{"compound": "Sr2HfTe4", "space_group": "Pbam", "system": "(010) surface, 13.1 Å film", "method": "HSE06", "average nearest-neighbor distance ⟨dNN⟩ [angstrom]": 2.980, "vertical distance between the film's topmost and bottommost nuclei [angstrom]": 12.13, "shortest interatomic distance [angstrom]": 2.810}
{"compound": "HfTi₂V₂N₅ (hafnium titanium vanadium nitride)", "space_group": "I4/mmm, no. 139", "system": "(001) facet, t_film = 10.6 Å", "method": "r2SCAN", "average nearest-neighbor distance ⟨dNN⟩ [angstrom]": 2.048, "vertical distance between the film's topmost and bottommost nuclei [angstrom]": 8.723, "shortest interatomic distance [angstrom]": 1.966}
{"compound": "Pd₅AgSn₃ intermetallic", "space_group": "P6₃/mcm, no. 193", "system": "(11-20) facet, t_film = 7.9 Å", "method": "r2SCAN", "average nearest-neighbor distance ⟨dNN⟩ [angstrom]": 2.663, "vertical distance between the film's topmost and bottommost nuclei [angstrom]": 6.987, "shortest interatomic distance [angstrom]": 2.546}
{"compound": "Ni₂AgCuIn₂ intermetallic", "space_group": "P3m1, no. 156", "system": "(11-20) facet, t_film = 4.3 Å", "method": "r2SCAN", "average nearest-neighbor distance ⟨dNN⟩ [angstrom]": 2.528, "vertical distance between the film's topmost and bottommost nuclei [angstrom]": 2.884, "shortest interatomic distance [angstrom]": 2.397}